Cu₅SbAs₂Se₈ in #1, close pair / r2SCAN / unit-cell parameter a 7.717 Å / b-axis length 7.689 Å / lattice constant c 12.73 Å / minimum Sb–Sb separation 3.771 Å
CaIrGa₃ in #107, neutral Ga vacancy (8-fold site), 25-atom cell / optB88-vdW / density of electronic states g(E) within roughly 0.4 eV on either side of the Fermi level 0.495 states/eV per atom
Mg₃Bi₂ (trimagnesium dibismuthide), (0001)-cut slab, about 14 Å thick / HSE06 / E_vac − E_CBM 4.64 eV
In₂Te₃ (indium sesquitelluride) in #167, (10-11) surface, 9.2 Å film / HSE06 / theoretical band gap Eg 0.98 eV [expt.: bulk In2Te3 (sphalerite, high-temperature, F-43m): band gap = 1.0 eV (298 K, approximate)]
CaMgP₂Se₆, isolated sheet / AM05 / ionization potential 6.19 eV
LiSrBi in #129 / PBEsol / GH 22.48 GPa / Young's modulus (Voigt–Reuss–Hill average) 54.62 GPa / elastic stiffness c11 69.15 GPa / elastic stiffness c12 12.68 GPa / elastic stiffness c13 21.33 GPa / elastic stiffness c33 42.42 GPa
Hf₄CuZn in #124 / PET-OMat-S (machine-learned potential) / elastic stiffness c44 36.21 GPa / Poisson's ratio (Hill) 0.380 / longitudinal sound velocity vl (polycrystalline) 3.414 km s⁻¹ / transverse elastic wave velocity in the polycrystal 1.503 km s⁻¹ / Debye temperature from elastic constants 189.3 K
SnGe3S4Se4 in P222 / r²SCAN50 / theoretical band gap Eg 4.73 eV
Al2S3 in I41md / r2SCAN / bulk modulus B0 35 GPa
Pd₃Cu₂In(010) surface in #65, 18.5 Å film / PBEsol / workfunction 4.62 eV
Fe₂Co₂Ni₃Au₅ in #8 / MACE-MPA-0 (machine-learned potential) / transverse elastic wave velocity in the polycrystal 2.005 km s⁻¹ / Debye temperature from elastic constants 276.6 K
Hf₃Te₂ in #139 / r2SCAN / density of electronic states g(E) within roughly 0.4 eV on either side of the Fermi level 0.519 states/eV per atom